Calculated properties

o-Hf₀.₅Zr₀.₅O₂ layer with TiN(111) contacts on both sides and a surplus of 5.6 O atoms per nm², Zr atom (bonded to 5 O at 2.01 to 2.19 Å; 2.1 Å from the defect's centre; 3.0 Å into the orthorhombic Hf0.5Zr0.5O2 from the electrode's outer plane that the polarization points away from) at an O vacancy (4.0 Å into the orthorhombic Hf0.5Zr0.5O2 from the electrode's outer plane that the polarization points away from) in a stack
functional: PBEsol ΔSCF on r²SCAN geometries
remark: atoms' shifts narrowly missed their lab check; one small model of the interface; the oxide has a head-to-head domain wall; a final state screened by an electron from the metal, up to 1 eV under the poorly screened one; the oxide's binding energies are probably too high
ΔE_B(Zr 3d) relative to ZrF₄ vapor (solid referred to the Fermi level, vapor to the vacuum level): -9.53 eV